Computed values

According to LAK on r²SCAN geometries, an H atom (neighbours Zn at 1.54 Å (which has 3 O), In at 2.31 Å (6 O); nearest O at 2.47 and 2.55 Å) at an O vacancy holding one H (charge 0; as H on metal; the missing O was bonded to 2 In and 1 Zn; nearest metals In at 1.8 Å, In at 1.9 Å, Zn at 2.2 Å, Zn at 2.5 Å and In at 3.5 Å) in amorphous InGaZnO4 of low density (5.24 g/cm³) (remark: not checked against measurements; a learned potential made the glass; this form is never the stable one in HSE06) has an isotropic ¹H hyperfine coupling of 8 MHz, a principal ¹H hyperfine value (smallest in size) of 7.1 MHz, a principal ¹H hyperfine value (middle in size) of 7.5 MHz and a principal ¹H hyperfine value (largest in size) of 9.3 MHz.
According to rev-vdW-DF2, the band of the antisymmetric C-H stretch of CH3 bonded to Si (6 modes per cell) at the reacting site after the step O-H* + SiMe3(NMe2) → O-SiMe3* + HNMe2 on dried a-SiO2 surface (strained, exposed Si, 1.4 free OH nm⁻²) (1.5 nm² cell) (remark: not checked against measurements; one small patch, and a learned potential made the glass; the product may have lower forms) has an infrared intensity (per cell, field normal to the surface) of 7.7 km/mol.